[PBEsol ΔSCF on HSE06 geometries] amorphous SiO2 with an amorphous Al2O3 overlayer, O atom (bonded to 1 H at 1.01 Å and 2 Al at 1.75 to 1.85 Å; bonded to the added H; 2.3 Å into the amorphous Al2O3 from the interface) at an O vacancy with added 2 H (charge +4; 2.0 Å into the amorphous Al2O3 from the interface) in a stack (remark: atoms' shifts narrowly missed their lab check; one small model of the interface; includes a wider rearrangement of the stack; an unsure alignment; atoms move off their sites; the passivant doesn't stay bonded at the defect): O 1s core-electron binding energy shift (ΔCEBE), zeroed at the interior average of the amorphous Al2O3 film without the defect = 3.20 eV, initial-state component of the O 1s binding-energy shift, referenced to the average peak position inside the pristine a-Al2O3 = 2.83 eV, total minus initial-state O 1s BE shift, both measured from the mean line inside the amorphous Al2O3 with the defect absent = 0.37 eV
[r2SCAN ΔSCF] amorphous In-Ga oxide (In:Ga = 1:1), In atom (neighbours O at 2.05, 2.10, 2.14 and 2.35 Å; H at 1.80 Å; nearest metal Ga at 3.15 Å; 1.8 Å from the defect) at interstitial H (charge -1; as H on metal; nearest metals In at 1.8 Å, In at 2.0 Å, Ga at 3.1 Å, Ga at 3.5 Å and Ga at 3.7 Å) (remark: not checked against measurements; a learned potential made the glass; usually not the lowest form at this charge; without the cell's charged background, about 0.2 eV higher per unit of positive charge): indium 3d core-level binding energy minus its mean value in the film without defects = 0.01 eV
[DFT (PBEsol)] amorphous SiO2 with a surface OH density of 4.1 nm⁻², band of the symmetric Ru-C stretch of CH bonded to two C and Ru (mixed with the Ru-O stretch of OH bonded to Ru and Si; one mode per cell) at the reacting site before the step O-H* + O-Ru(C5H5)* → (O)2Ru* + CpH (earlier: RuCp2 binds at O-H and loses Cp as CpH), cell area 1.5 nm² (remark: one small patch, and a learned potential made the glass): average length of the bonds undergoing the stretching vibration = 2.094 Å
[RPBE on r2SCAN geometries] hexagonal V2AlC in P6_3/mmc, vacancy-mediated migration of Ca, substitutional on the Al site, paired with V_Al (remark: the same calculation in r2SCAN missed its lab check; an upper bound; diffusion in real samples may be far faster): activation energy of diffusion with equilibrium vacancies, referenced to bulk Al = 3.22 eV